Calculated properties

crystal & space group & case & method & result \\
\hline
Ca2Mn2Si2C & C2/m, monoclinic & - & DFT-r2SCAN & calculated band gap 0.00 eV \\
CsLiNpO3 & Cmcm, orthorhombic & - & r²SCAN shifted to the HSE06 gap & refractive index at 589 nm (along a) 2.23; refractive index at 589 nm (along b) 1.83; refractive index at 589 nm (along c) 1.97 \\
SrRh2Zn9 & I41/amd, tetragonal & - & DFT-r2SCAN & states at the Fermi level 0.41 per eV per atom \\
Ca3RuGa3Ge2 & P-62m & - & DFT-r2SCAN & formation energy -0.52 eV/atom \\
C7H10Al3FNO12P3 & P-1 & - & r²SCAN+rVV10 & electrons per atom (filled shells, F 2p) 5.7; band centre from the valence band top (filled shells, F 2p) -3.29 eV \\
Ca3Ga2 & C2/c, monoclinic & - & DFT-r2SCAN & elastic constant (C11) 63.1 GPa; elastic constant (C12) 22.4 GPa; elastic constant (C13) 25.3 GPa; elastic constant (C22) 49.9 GPa; elastic constant (C23) 23.7 GPa; elastic constant (C33) 70.5 GPa \\
TiNbPt2 & P4/mmm, tetragonal & - & DFT-r2SCAN & mean Bader basin volume (Ti) 9.8 Å³; mean Bader basin volume (Nb) 13.3 Å³; mean Bader basin volume (Pt) 20.0 Å³ \\
Ca2MgMoO6 & P21/c, monoclinic & - & DFT-r2SCAN & electrons per atom (filled shells, Mo 4d) 3.3; band centre from the valence band top (filled shells, Mo 4d) -3.96 eV; electrons per atom (filled shells, O 2p) 5.1; band centre from the valence band top (filled shells, O 2p) -1.75 eV \\
LaAgZn11 & C2/m, monoclinic & - & DFT-r2SCAN & states at the Fermi level 0.25 per eV per atom \\
SrCa3Pd8 & R3m & - & DFT-r2SCAN & unscreened plasma energy of free electrons 3.39 eV; lowest plasmon 8.38 eV; plasmonic quality −ε1/ε2 at 633 nm 0.45; sunlight absorbed by an opaque piece 41 %; daylight through a 10 nm film 30 %; width of hyperbolic range 0.00 eV \\
Sr2IrZn3Sn4 & P-4m2, tetragonal & 193Ir Mössbauer parameters & DFT-r2SCAN & isomer shift against Ir metal (Ir) -0.69 mm/s \\
Ag5Ga2Al4 & C2/m & - & DFT-r2SCAN & states at the Fermi level per eV per atom of its element (Ag 4d) 0.048; states at the Fermi level per eV per atom of its element (Ga 4s) 0.11; states at the Fermi level per eV per atom of its element (Ga 4p) 0.37; states at the Fermi level per eV per atom of its element (Al 3p) 0.24 \\
Co5Zn2AlB2 & P4/mbm, tetragonal & - & DFT-r2SCAN & plasma frequency 3.64 eV; rms Fermi velocity 3.58 ×10⁵ m/s; resistivity times mean free path 14.2 ×10⁻¹⁶ Ω m²; lowest plasma frequency 2.72 eV; highest plasma frequency 5.00 eV; resistivity times mean free path along best axis 7.64 ×10⁻¹⁶ Ω m² \\
Pd2CuZn3 & P-3m1, trigonal & - & DFT-r2SCAN & reflectance (450 nm) 46 %; reflectance (550 nm) 71 %; reflectance (633 nm) 86 %; reflectance (650 nm) 89 % \\
BaUZrO6 & P-31c & - & DFT-r2SCAN & nearest neighbours (U–O) 2.08 Å; nearest neighbours (Zr–O) 2.10 Å; nearest neighbours (Ba–O) 2.74 Å \\
MnAuBr6 & C2/m, monoclinic & - & r²SCAN+U+rVV10 & Curie Weiss temperature -8.4 K \\